* nitrogen incorporated in place of oxygen in an amorphous InGaZnO4 network quenched at 270 kelvin per picosecond: HSE06 (remark: a learned potential made the glass; not checked against measurements, and a related check on crystals missed; a single hole may be bound too weakly) σ of ε(+1/0) over sites 0.39 eV, σ of ε(0/-1) over sites 0.40 eV, site-to-site spread (1σ) in the (+1/0) defect level position above E_v 0.39 eV, site-to-site spread (1σ) in the (0/-1) defect level position above E_v 0.38 eV